PBEsol gives a freestanding sheet of Mo3SeS5 (remark: doubtful: it includes the strain energy of another functional's geometry) an enthalpy of mixing from the two-dimensional end members MoSe2 and MoS2 of the same structure type of -0.563 meV atom⁻¹.
r2SCAN+rVV10 predicts that a freestanding sheet of Mo3Se2S4 (remark: doubtful: the cell and its end members may not have kept one structure) has an enthalpy of mixing from the two-dimensional end members MoSe2 and MoS2 of the same structure type of -2.062 meV atom⁻¹.